Computed values

formula	space group	system	theory	remark	Q (V_Rh mechanism, equilibrium, Rh-rich, from the most stable site) [eV]	activation energy for Rh-vacancy-mediated diffusion at equilibrium under Al-rich conditions, referenced to the most stable site [eV]
AlRh	No. 221	Y solute, rich limits from the elemental reference phases or the onset of spontaneous vacancy formation, neglecting secondary compound phases	RPBE on r²SCAN geometries	the same calculation in r2SCAN missed its lab check; may not be converged with the cell's size; this route is in doubt	8.50	3.74